formula  case  functional  remark  transition-state Bader charge of the reacting Al atom [e]  transition-state Bader charge of the reacting Cl atom [e]  transition-state Bader charge of the reacting O atom [e]  transition-state Bader charge of the reacting H atom [e]
hydroxylated α-Al₂O₃(0001) with 15.3 bridging OH/nm²  reaction O-AlCl2* + H2O → O-AlCl(OH)* + HCl (co-reactant's ligand exchange; following O-H* + AlCl3 → O-AlCl2* + HCl; the grafted Al is bonded to one O and two OH of the surface), 1.37 nm² cell  r2SCAN+rVV10  the saddle covers only part of the step  2.57  -0.77  -1.32  0.61